Computed values

Compound & Space group & Case & Functional & Remark & Result & measured \\
\hline
MoSSe$_3$V & P3m1 & on the lattice of NbMoSSe3 & LDA & - & D(E) averaged from about 0.2 eV below to about 0.2 eV above E$_F$ 0.286 states/eV per atom; spin polarization ratio near the Fermi energy -42.78 %; largest atomic spin magnetic moment 0.922 μ_B & - \\
PdNiGe & P4/nmm & under biaxial strain of +1.5% in the (110) plane & HSE12s & - & D(E) averaged from about 0.2 eV below to about 0.2 eV above E$_F$ 0.135 states/eV per atom; E$_{strain}$ 6.126 meV/atom; half-trace of the in-plane stress tensor (compression negative) 4.766 GPa & - \\
Cr$_5$S$_4$ & I4/m & - & r²SCAN & not the ground state; doubtful & D(E) averaged from about 0.2 eV below to about 0.2 eV above E$_F$ 0.450 states/eV per atom; spin polarization ratio near the Fermi energy 79.25 %; largest atomic spin magnetic moment 3.676 μ_B & - \\
SrSn & Cmcm & - & AM05 & - & D(E) averaged from about 0.2 eV below to about 0.2 eV above E$_F$ 0.497 states/eV per atom; mean carrier speed at the Fermi energy 4.106 10⁵ m/s & - \\
NbGe$_2$ & I4/mmm & in the VGe$_2$ lattice & r²SCAN & - & D(E) averaged from about 0.2 eV below to about 0.2 eV above E$_F$ 0.264 states/eV per atom; mean carrier speed at the Fermi energy 7.725 10⁵ m/s & - \\
GaPTe$_2$ & R$\bar{3}$m & - & AM05 & - & D(E) averaged from about 0.2 eV below to about 0.2 eV above E$_F$ 0.247 states/eV per atom; mean carrier speed at the Fermi energy 5.865 10⁵ m/s & - \\
W$_2$IrCo & I4/mmm & - & HSE06 & - & D(E) averaged from about 0.2 eV below to about 0.2 eV above E$_F$ 0.353 states/eV per atom; mean carrier speed at the Fermi energy 8.647 10⁵ m/s & - \\
Pd & R$\bar{3}$m & - & r²SCAN & - & D(E) averaged from about 0.2 eV below to about 0.2 eV above E$_F$ 2.214 states/eV per atom; polarization-averaged intraband plasma energy 6.066 eV; ħω_p,ab 6.564 eV; intraband plasma frequency ω$_p$ (E ∥ c) 4.920 eV; ρ$_{0λ}$ averaged over transport directions 4.889 10⁻¹⁶ Ω m²; in-plane ρλ product 4.082 10⁻¹⁶ Ω m² & Pd (Fm-3m): plasma energy = 6.5 eV (crystalline, Drude fit), plasma energy = 6.5 eV (crystalline, Drude range up to 0.16 eV, damping 0.16 eV, optical) \\
TaNbW$_2$C$_2$ & P3m1 & - & GGA-PBEsol & - & D(E) averaged from about 0.2 eV below to about 0.2 eV above E$_F$ 0.334 states/eV per atom; arithmetic mean of the Voigt and Reuss shear moduli 166.0 GPa; Hill-averaged Young's modulus 418.2 GPa; elastic stiffness constant C$_{11}$ 528.0 GPa; elastic stiffness constant C$_{12}$ 139.6 GPa; elastic stiffness constant C$_{13}$ 188.7 GPa & - \\
Ba$_2$RuBO$_6$ & Fm$\bar{3}$m & - & LDA & not the ground state & D(E) averaged from about 0.2 eV below to about 0.2 eV above E$_F$ 0.680 states/eV per atom; spin polarization ratio near the Fermi energy 0.77 %; largest atomic spin magnetic moment 0.331 μ_B & - \\
YTaGe & P4/nmm & - & HISS & - & D(E) averaged from about 0.2 eV below to about 0.2 eV above E$_F$ 0.793 states/eV per atom & - \\
ScZrLiZn & P4mm & - & WC & - & D(E) averaged from about 0.2 eV below to about 0.2 eV above E$_F$ 1.101 states/eV per atom; mean carrier speed at the Fermi energy 1.529 10⁵ m/s & - \\